Calculated properties

PtAg3 [Pm-3m, #221] was studied in r²SCAN, where its total magnetic moment per atom equals 0.00 Bohr magnetons per atom.